Calculated properties

anatase TiO2 [I4_1/amd], complex formed by nitrogen at the oxygen position and magnesium at the titanium position (NO–MgTi), charge 0, spin 1/2, about Cs symmetry, nucleus: Ti with 6 O at 1.90 to 1.97 Å, 4.5 Å from the atom with the most spin, mean of 2 alike; HSE; principal ⁴⁷Ti hyperfine value (smallest in size): -0.37 MHz; principal ⁴⁷Ti hyperfine value (middle in size): -0.39 MHz; principal ⁴⁷Ti hyperfine value (largest in size): -0.68 MHz; core-polarization part of the isotropic ⁴⁷Ti hyperfine coupling: 0.00 MHz
periclase (MgO), complex formed by titanium at the magnesium position and sodium at the magnesium position (TiMg–NaMg), charge -1, spin 1, about C2v symmetry, nucleus: Ti with 6 O at 2.13 to 2.20 Å, part of the defect and with the most spin; HSE (remark: transition-metal guests' couplings missed their lab check; much of the isotropic part may be the PAW potential's error; the orbital term is left out, and may be large); principal ⁴⁷Ti hyperfine value (smallest in size): 24.2 MHz; principal ⁴⁷Ti hyperfine value (middle in size): 46.7 MHz; principal ⁴⁷Ti hyperfine value (largest in size): 46.9 MHz; core-polarization part of the isotropic ⁴⁷Ti hyperfine coupling: 50.6 MHz